First-principles data

[r2SCAN+rVV10] CsKZnCl4 [P21/m, monoclinic]: electric field gradient Vzz at Cs = 3.26 ×10²¹ V/m², EFG asymmetry parameter η at the Cs site = 0.40, Cs quadrupolar coupling magnitude = 0.270 MHz, max. NQR freq. (Cs) = 0.057 MHz, electric field gradient Vzz at K = 1.25 ×10²¹ V/m², EFG asymmetry parameter η at the K site = 0.95
[r2SCAN] Pd2Pt3Zn4 [P-3m1]: electric field gradient Vzz at Pd = -1.81 ×10²¹ V/m², EFG asymmetry parameter η at the Pd site = 0.00, Pd quadrupolar coupling magnitude = 28.9 MHz, max. NQR freq. (Pd) = 8.68 MHz
[r2SCAN+rVV10] Cs2AgAt5 [Fmmm, orthorhombic]: electric field gradient Vzz at Cs = 3.20 ×10²¹ V/m², EFG asymmetry parameter η at the Cs site = 0.83, Cs quadrupolar coupling magnitude = 0.265 MHz, max. NQR freq. (Cs) = 0.053 MHz, electric field gradient Vzz at Ag = -14.0 ×10²¹ V/m², EFG asymmetry parameter η at the Ag site = 0.08
[r2SCAN] LaZr2Ga2 [I4/mmm, tetragonal]: electric field gradient Vzz at La = -3.37 ×10²¹ V/m², EFG asymmetry parameter η at the La site = 0.00, La quadrupolar coupling magnitude = 16.8 MHz, max. NQR freq. (La) = 3.59 MHz, electric field gradient Vzz at Zr = -4.68 ×10²¹ V/m², EFG asymmetry parameter η at the Zr site = 0.00
[r2SCAN+U] V3W(PO4)6 [P1, triclinic]: electric field gradient Vzz at W = 3.43 ×10²¹ V/m², EFG asymmetry parameter η at the W site = 0.82
[r2SCAN] NbMo [Imma, orthorhombic]: electric field gradient Vzz at Nb = -1.56 ×10²¹ V/m², EFG asymmetry parameter η at the Nb site = 0.04, Nb quadrupolar coupling magnitude = 12.1 MHz, max. NQR freq. (Nb) = 2.01 MHz, electric field gradient Vzz at Mo = 1.53 ×10²¹ V/m², EFG asymmetry parameter η at the Mo site = 0.15
[r2SCAN+rVV10] CaCo [R-3m]: electric field gradient Vzz at Ca = -0.72 ×10²¹ V/m², EFG asymmetry parameter η at the Ca site = 0.00, Ca quadrupolar coupling magnitude = 0.710 MHz, max. NQR freq. (Ca) = 0.152 MHz, electric field gradient Vzz at Co = 0.43 ×10²¹ V/m², EFG asymmetry parameter η at the Co site = 0.00
[r2SCAN+rVV10] SrNb3Se6 [P63/mcm]: electric field gradient Vzz at Sr = -6.27 ×10²¹ V/m², EFG asymmetry parameter η at the Sr site = 0.00, Sr quadrupolar coupling magnitude = 46.2 MHz, max. NQR freq. (Sr) = 7.71 MHz, electric field gradient Vzz at Se = -4.68 ×10²¹ V/m², EFG asymmetry parameter η at the Se site = 0.26
[r2SCAN] VCrNi14 [P4/mmm]: electric field gradient Vzz at V = -0.18 ×10²¹ V/m², EFG asymmetry parameter η at the V site = 0.00, V quadrupolar coupling magnitude = 0.225 MHz, max. NQR freq. (V) = 0.048 MHz, electric field gradient Vzz at Cr = 1.08 ×10²¹ V/m², EFG asymmetry parameter η at the Cr site = 0.00
[r2SCAN] SrAu4In2Al [R-3m]: electric field gradient Vzz at Sr = -0.25 ×10²¹ V/m², EFG asymmetry parameter η at the Sr site = 0.00, Sr quadrupolar coupling magnitude = 1.88 MHz, max. NQR freq. (Sr) = 0.313 MHz, electric field gradient Vzz at In = 6.85 ×10²¹ V/m², EFG asymmetry parameter η at the In site = 0.00
[r2SCAN] CaPtGeSi2 [I4mm, tetragonal]: electric field gradient Vzz at Ca = 0.75 ×10²¹ V/m², EFG asymmetry parameter η at the Ca site = 0.00, Ca quadrupolar coupling magnitude = 0.736 MHz, max. NQR freq. (Ca) = 0.158 MHz, electric field gradient Vzz at Ge = -8.18 ×10²¹ V/m², EFG asymmetry parameter η at the Ge site = 0.00
[r2SCAN] CsCa(NO2)3 [R3]: electric field gradient Vzz at Cs = -0.90 ×10²¹ V/m², EFG asymmetry parameter η at the Cs site = 0.00, Cs quadrupolar coupling magnitude = 0.074 MHz, max. NQR freq. (Cs) = 0.016 MHz, electric field gradient Vzz at Ca = -0.37 ×10²¹ V/m², EFG asymmetry parameter η at the Ca site = 0.00
[r2SCAN] NaZnVO4 [I-4, tetragonal]: electric field gradient Vzz at Na = 1.07 ×10²¹ V/m², EFG asymmetry parameter η at the Na site = 0.00, Na quadrupolar coupling magnitude = 2.69 MHz, max. NQR freq. (Na) = 1.34 MHz, electric field gradient Vzz at Zn = 2.02 ×10²¹ V/m², EFG asymmetry parameter η at the Zn site = 0.00
[r2SCAN+rVV10] K3Ce2ZrSe6 [C2/m, monoclinic]: electric field gradient Vzz at Zr = 5.35 ×10²¹ V/m², EFG asymmetry parameter η at the Zr site = 0.44, Zr quadrupolar coupling magnitude = 22.8 MHz, max. NQR freq. (Zr) = 6.60 MHz
[r2SCAN+rVV10] K2Na3I5 [C2/m]: electric field gradient Vzz at K = -0.16 ×10²¹ V/m², EFG asymmetry parameter η at the K site = 0.19, K quadrupolar coupling magnitude = 0.233 MHz, max. NQR freq. (K) = 0.117 MHz
[r2SCAN] antiperovskite Ni3PdN: electric field gradient Vzz at Ni = 2.28 ×10²¹ V/m², EFG asymmetry parameter η at the Ni site = 0.00, Ni quadrupolar coupling magnitude = 8.95 MHz, max. NQR freq. (Ni) = 4.47 MHz, electric field gradient Vzz at N = 0.00 ×10²¹ V/m²
[r2SCAN] YOF [Pnma]: electric field gradient Vzz at Y = 7.95 ×10²¹ V/m², EFG asymmetry parameter η at the Y site = 0.81, electric field gradient Vzz at O = 0.63 ×10²¹ V/m², EFG asymmetry parameter η at the O site = 0.96, O quadrupolar coupling magnitude = 0.390 MHz, max. NQR freq. (O) = 0.104 MHz
[r2SCAN+rVV10] KGaBiH [P3m1]: electric field gradient Vzz at K = 0.66 ×10²¹ V/m², EFG asymmetry parameter η at the K site = 0.00, K quadrupolar coupling magnitude = 0.969 MHz, max. NQR freq. (K) = 0.485 MHz, electric field gradient Vzz at Ga = -5.18 ×10²¹ V/m², EFG asymmetry parameter η at the Ga site = 0.00
[r2SCAN] VMn3Ir4 [Pmmm, orthorhombic]: electric field gradient Vzz at V = -1.26 ×10²¹ V/m², EFG asymmetry parameter η at the V site = 0.88, V quadrupolar coupling magnitude = 1.59 MHz, max. NQR freq. (V) = 0.312 MHz
[r2SCAN+rVV10] Y2TeSeS [C2/m, monoclinic]: electric field gradient Vzz at Te = 2.74 ×10²¹ V/m², EFG asymmetry parameter η at the Te site = 0.68, electric field gradient Vzz at Se = 1.08 ×10²¹ V/m², EFG asymmetry parameter η at the Se site = 0.43, electric field gradient Vzz at S = 0.67 ×10²¹ V/m², EFG asymmetry parameter η at the S site = 0.70
[r2SCAN] Rb2KIrF6 [C2/m, monoclinic]: electric field gradient Vzz at Rb = -1.34 ×10²¹ V/m², EFG asymmetry parameter η at the Rb site = 0.94, Rb quadrupolar coupling magnitude = 4.32 MHz, max. NQR freq. (Rb) = 2.46 MHz, electric field gradient Vzz at K = -0.82 ×10²¹ V/m², EFG asymmetry parameter η at the K site = 0.65
[r2SCAN] RaMn2P2 [I4/mmm, tetragonal]: electric field gradient Vzz at Ra = -14.9 ×10²¹ V/m², EFG asymmetry parameter η at the Ra site = 0.00, electric field gradient Vzz at Mn = 2.87 ×10²¹ V/m², EFG asymmetry parameter η at the Mn site = 0.00, Mn quadrupolar coupling magnitude = 22.9 MHz, max. NQR freq. (Mn) = 6.87 MHz
[r2SCAN+U] CaCo(AsO4)F [C2/c, monoclinic]: electric field gradient Vzz at Ca = 5.20 ×10²¹ V/m², EFG asymmetry parameter η at the Ca site = 0.38, Ca quadrupolar coupling magnitude = 5.13 MHz, max. NQR freq. (Ca) = 1.08 MHz, electric field gradient Vzz at Co = 9.23 ×10²¹ V/m², EFG asymmetry parameter η at the Co site = 0.62
[r2SCAN] GaPO3S [P1, triclinic]: electric field gradient Vzz at S = -17.4 ×10²¹ V/m², EFG asymmetry parameter η at the S site = 0.88, S quadrupolar coupling magnitude = 29.2 MHz, max. NQR freq. (S) = 16.4 MHz
[r2SCAN] Mn2Pd5Pt [Pbam, orthorhombic]: electric field gradient Vzz at Mn = 0.32 ×10²¹ V/m², EFG asymmetry parameter η at the Mn site = 0.15, Mn quadrupolar coupling magnitude = 2.56 MHz, max. NQR freq. (Mn) = 0.766 MHz
[r2SCAN+rVV10] CuNiMnTe3 [P21/m, monoclinic]: electric field gradient Vzz at Cu = 1.02 ×10²¹ V/m², EFG asymmetry parameter η at the Cu site = 0.08, Cu quadrupolar coupling magnitude = 5.45 MHz, max. NQR freq. (Cu) = 2.73 MHz, electric field gradient Vzz at Ni = 1.22 ×10²¹ V/m², EFG asymmetry parameter η at the Ni site = 0.25
[r2SCAN+U] CsK2PuCl6 [R3, rhombohedral]: electric field gradient Vzz at Cs = 3.78 ×10²¹ V/m², EFG asymmetry parameter η at the Cs site = 0.16, Cs quadrupolar coupling magnitude = 0.314 MHz, max. NQR freq. (Cs) = 0.067 MHz
[r2SCAN] Ba2Au7Ga [P-4m2, tetragonal]: electric field gradient Vzz at Ba = -2.14 ×10²¹ V/m², EFG asymmetry parameter η at the Ba site = 0.51, Ba quadrupolar coupling magnitude = 12.2 MHz, max. NQR freq. (Ba) = 6.37 MHz, electric field gradient Vzz at Ga = -2.84 ×10²¹ V/m², EFG asymmetry parameter η at the Ga site = 0.00
[r2SCAN] ZrTiCu2Sn4 [P4mm, tetragonal]: electric field gradient Vzz at Zr = -1.53 ×10²¹ V/m², EFG asymmetry parameter η at the Zr site = 0.00, Zr quadrupolar coupling magnitude = 6.53 MHz, max. NQR freq. (Zr) = 1.96 MHz, electric field gradient Vzz at Ti = -1.86 ×10²¹ V/m², EFG asymmetry parameter η at the Ti site = 0.00
[r2SCAN] CsO2 [C2/m, monoclinic]: electric field gradient Vzz at Cs = 3.25 ×10²¹ V/m², EFG asymmetry parameter η at the Cs site = 0.46, Cs quadrupolar coupling magnitude = 0.269 MHz, max. NQR freq. (Cs) = 0.056 MHz, electric field gradient Vzz at O = -24.1 ×10²¹ V/m², EFG asymmetry parameter η at the O site = 0.87
[r2SCAN] CsTlO2 [R-3m, rhombohedral]: electric field gradient Vzz at Cs = -22.2 ×10²¹ V/m², EFG asymmetry parameter η at the Cs site = 0.00, Cs quadrupolar coupling magnitude = 1.85 MHz, max. NQR freq. (Cs) = 0.395 MHz, electric field gradient Vzz at Tl = 15.0 ×10²¹ V/m², EFG asymmetry parameter η at the Tl site = 0.00
[r2SCAN] MgNi2Ga3 [Cmcm, orthorhombic]: electric field gradient Vzz at Mg = -2.14 ×10²¹ V/m², EFG asymmetry parameter η at the Mg site = 0.96, Mg quadrupolar coupling magnitude = 10.3 MHz, max. NQR freq. (Mg) = 2.74 MHz, electric field gradient Vzz at Ni = -1.85 ×10²¹ V/m², EFG asymmetry parameter η at the Ni site = 0.68